4H-SiC [P63mc], O on C's site next to P on Si's site, 4H polytype, charge +2, spin 1/2, on the hexagonal site of C and the quasi-cubic site of Si, about Cs symmetry; PBEsol on HSE06 geometries; total carbon spin population: 0.31 electrons; total oxygen spin population: 0.08 electrons; total phosphorus spin population: 0.42 electrons; total silicon spin population: 0.19 electrons